DFT results

Compound; System; Functional; Remark; Result
wurtzite-type ZnO with calcium substituted on 4.17% of the cation sites; zero pressure, single Zn46Ca2O48 SQS realization, uniform (no nucleation or domain walls) switching through the layered hexagonal structure; r2SCAN meta-GGA; not checked against measurements; "ΔEsw (switching barrier) 111.5 meV per formula unit; energy of the polarization-reversed state with respect to the starting state, for a fixed dopant arrangement 0.0 meV per formula unit; spontaneous polarization Ps (half the switched charge along c) 83.0 μC/cm2"
Pca2₁ Hf0.5Zr0.5O2 with Ca on 6.25% and Nb on 12.5% of the cation sites; σ = 0, Hf13Zr13Nb4Ca2O64 SQS (one configuration), homogeneous P reversal through P4_2/nmc; r²SCAN+rVV10; "not checked against measurements; the tetragonal structure is no minimum here, so the path may pass by others"; "ΔEsw (switching barrier) 46.5 meV per formula unit; energy of the polarization-reversed state with respect to the starting state, for a fixed dopant arrangement -17.1 meV per formula unit; spontaneous polarization Ps (half the switched charge along c) 53.6 μC/cm2"
polar Pca2₁ phase of HfO2 with 3.12 cat.% Ba and compensating vacancies on 1.56% of O sites; σ = 0, Hf31BaO63 SQS (one configuration), homogeneous P reversal through P4_2/nmc; r2SCAN meta-GGA; not checked against measurements; "ΔEsw (switching barrier) 81.6 meV per formula unit; energy of the polarization-reversed state with respect to the starting state, for a fixed dopant arrangement 50.0 meV per formula unit; spontaneous polarization Ps (half the switched charge along c) 46.7 μC/cm2"
wz-GaN:Zn,Zr with 16.7% Zn and 16.7% Zr as percentages of all cation sites; cell relaxed to zero stress, single Ga32Zn8Zr8N48 SQS, lowest-energy polarization inversion path found with no imposed uniformity, 48 f.u.; DFT (PBEsol); not checked against measurements; ΔEsw (switching barrier) 81.1 meV per formula unit
polar Pca2₁ phase of ZrO2 with 3.12 cat.% Cd and compensating vacancies on 1.56% of O sites; σ = 0, Zr31CdO63 SQS (one configuration), homogeneous P reversal through P4_2/nmc; DFT (PBEsol); not checked against measurements; "ΔEsw (switching barrier) 31.4 meV per formula unit; energy of the polarization-reversed state with respect to the starting state, for a fixed dopant arrangement 8.9 meV per formula unit; spontaneous polarization Ps (half the switched charge along c) 50.0 μC/cm2"
polar o-Hf0.5Zr0.5O2 with 3.12% of the cations replaced by C; stress-free, single Zr16Hf15CO64 special quasirandom structure, collective polarization reversal through the Pbcm intermediate with oxygen crossing the cation planes; HSE06 on r²SCAN+rVV10 geometries; not checked against measurements; ΔEsw (switching barrier) 238.9 meV per formula unit
polar orthorhombic (space group No. 29) ZrO2 with Sc on 6.25% of cation sites, compensating V_O on 1.56% and uncompensated V_O on 1.56% of O sites; σ = 0, Zr30Sc2O62 SQS (one configuration), homogeneous P reversal through P4_2/nmc; r2SCAN meta-GGA; not checked against measurements; "ΔEsw (switching barrier) 36.4 meV per formula unit; energy of the polarization-reversed state with respect to the starting state, for a fixed dopant arrangement 12.0 meV per formula unit; spontaneous polarization Ps (half the switched charge along c) 47.8 μC/cm2"
polar Pca2₁ phase of HfO2 with 6.25 cat.% Al and compensating vacancies on 1.56% of O sites; (001) film, -1% biaxial strain, Hf30Al2O63 SQS cell, homogeneous polarization switching via the tetragonal phase; HSE06 on r²SCAN+rVV10 geometries; "not checked against measurements; the tetragonal structure is distorted"; ΔEsw (switching barrier) 63.6 meV per formula unit